First-principles data

When interstitial He in Rh4Hf3Te4 in P-43m is calculated with r2SCAN meta-GGA (remark: in a cell of 22 atoms), the binding energy of a single interstitial He atom is -0.42 eV and the effective volume of one added helium atom is 2.2 Å3.

When interstitial He in CsPt8Si8 in P4/m is calculated with r2SCAN meta-GGA, the binding energy of a single interstitial He atom is -0.15 eV, the effective volume of one added helium atom is 1.1 Å3 and the change in total cell magnetisation on addition of one helium atom is 0.00 μ_B.